Simulation summary

- Na2 Ni1 O4 Pt1 (space group P2/m): r2SCAN+U Neel temperature 9.3 K, mean field temperature 25 K, Curie Weiss temperature 8.6 K
- Br6 K3 V1 (space group R-3c): r2SCAN+U+rVV10 Neel temperature 1.5 K, mean field temperature 1.8 K, Curie Weiss temperature 0.54 K, magnon bandwidth 0.78 meV